{"formula": "CaZnAl", "sg": "Imm2", "xc": "DFT-r2SCAN", "orbital-resolved DOS at EF for Ca 3d (eV⁻¹ per Ca atom)": 0.42, "orbital-resolved DOS at EF for Zn 3d (eV⁻¹ per Zn atom)": 0.007, "orbital-resolved DOS at EF for Al 3p (eV⁻¹ per Al atom)": 0.33}